First-principles data

Compound	Space group	System	Functional	Remark	Result
ordered Hf0.25Ti0.75S2	Cm, No. 8	-	GFN1-xTB (tight binding)	doubtful: it relaxed to a cell whose proportions differ from the given one's by over 8%; without LO-TO splitting	top optical phonon 438 cm⁻¹
Pt5RuGe2Si	Pm	+1% biaxial strain in the (100) plane	GGA-PBE	-	volume 16 Å³ per atom
Pd3Ni5Ge2Si2	P3m1, No. 156	-	r²SCAN	-	density of states within about 0.4 eV of the Fermi level 0.413 states/eV per atom
MoCSi	I4mm	-	GGA-PBEsol	doubtful: the cell is unstable against strain in DFT	elastic constant C11 339.1 GPa; elastic constant C12 34.12 GPa; elastic constant C13 56.59 GPa; elastic constant C33 232.7 GPa; elastic constant C44 -111.2 GPa
CuC6	P6/mmm, No. 191	-	LDA	-	energy of formation 0.4 eV per atom
rutile NiF2	P42/mnm, No. 136	under biaxial strain of +0.8% in the (001) plane	HSE06	-	net moment 0.0 μB per atom
KLaO2	R-3m	-	GGA-PBEsol	-	calculated band gap 3.7 eV
ordered Hf0.75Ti0.25O2	P-42m, No. 111	keeping the Hf3ZrO8 lattice	GGA-PBEsol	without LO-TO splitting	top optical phonon 712 cm⁻¹
Gd2Mn2Al	Cmce	-	PBE+U	-	lattice constant a 5.667 Å; lattice constant b 9.738 Å; lattice constant c 7.750 Å
NaAuO	Cmme, No. 67	-	GGA-PBEsol	-	mean electron mass 0.87 electron masses
HfGeO4	Pnc2, No. 30	-	LAK	-	mean electron mass 0.53 electron masses
ordered Ga0.25In0.75N	P3m1, No. 156	-	GGA-PBE	-	volume 15 Å³ per atom
ScTaO4	P-4m2	-	GGA-PBEsol	-	volume 10 Å³ per atom
ordered W0.5Mo0.5	Cmmm, No. 65	ε_biax = -3% in the (100) plane, all other strains zero	GGA-PBE	-	mean distance to the nearest neighbour 2.686 Å; shortest distance from Mo to its first shell of neighbours 2.679 Å; longest distance from Mo to its first shell of neighbours 2.694 Å
ordered Sn0.2Si0.8C	I-4m2, No. 119	under biaxial strain of +1.5% in the (001) plane	GGA-PBE	-	volume 12 Å³ per atom
MgSn3S4	Pmm2, No. 25	at 4.5 GPa	revTPSS	doubtful	density of states within about 0.2 eV of the Fermi level 0.023 states/eV per atom